Simulation summary

PBEsol gives GeN4Si2 (Pm) a harmonic average of the effective mass of holes over crystal directions of 1.181 m_0.

PBE gives PdPtSi2 (P2_1/m) (uniaxial strain ε = +2.4% along [001]) a DOS within ~0.2 eV of E_F of 0.279 states/eV per atom.

optB88-vdW predicts that HfSe10Ti4 (P-3m1) (ε_biax = -3.6% in the (0001) plane, all other strains zero) has a DOS within ~0.4 eV of E_F of 0.290 states/eV per atom, an elastic strain energy of 28.61 meV atom⁻¹ and a mean in-plane stress σ_∥ (positive = tensile) of -5.815 GPa.

PBE gives příbramite (CuSbSe2) (Pnma) a mean atomic volume of 24.6 Å3/atom.

SCAN predicts that GdScTe2 (R-3m) has an average v_F of 4.644 10⁵ m/s and a maximum local spin moment of 6.979 μB.

PET-OMat-S+D3(BJ) (machine-learned potential) gives AlAsInN3 (P2_1) a Voigt–Reuss–Hill shear modulus of 56.45 GPa, a Young's modulus (Voigt–Reuss–Hill average) of 147.5 GPa, a ν (Hill average) of 0.306, a longitudinal wave velocity of the polycrystalline aggregate of 6.061 km s⁻¹, a polycrystalline shear wave velocity of 3.203 km s⁻¹ and an elastic Debye temperature θ_D of 453.2 K.

PBE predicts that beta-titanium (remark: doubtful: the cell is unstable against strain in DFT) has a second-order elastic constant C11 of 90.77 GPa, a second-order elastic constant C12 of 113.3 GPa and a second-order elastic constant C44 of 39.28 GPa.

revPBE+D3(BJ) predicts that PbGeAs2 (R3m) has a ΔH_f of 0.20 eV atom⁻¹.